α-quartz silica, pair made of P on the Si site and H at an interstitial site, charge +1, spin 1/2, about C1 symmetry, nucleus: Si with 4 O at 1.59 to 1.68 Å, 2.83 Å from the atom with the most spin by PBEsol on HSE06 geometries (remark: this charge is never the stable one; the isotropic part lacks core polarization) => A_iso(²⁹Si) 2.75 MHz, anisotropic HF interaction constant b for ²⁹Si (defined by A∥ = a + 2b) -0.74 MHz
beta-Si3N4 (space group P63/m), B on Si's site next to C on Si's site, charge +1, spin 1, about Cs symmetry, nucleus: Si with 4 N at 1.70 to 1.81 Å, 1.81 Å from the atom with the most spin by HSE06 hybrid DFT (remark: the isotropic part lacks core polarization) => A_iso(²⁹Si) 21.3 MHz, anisotropic HF interaction constant b for ²⁹Si (defined by A∥ = a + 2b) 0.63 MHz